DFT results

With optB86b-vdW on r2SCAN geometries, we obtain for Mo impurity in HfN [Fm-3m, No. 225] (chemical potentials bounded by the elemental phases or spontaneous vacancy formation, competing compounds not considered) (remark: the same calculation in r2SCAN missed its lab check) an equilibrium activation energy for diffusion by the Hf vacancy mechanism, relative to its most stable site (Hf-rich limit) of 5.88 eV and an activation energy for Hf-vacancy-mediated diffusion at equilibrium under N-rich conditions, referenced to the most stable site of 4.22 eV.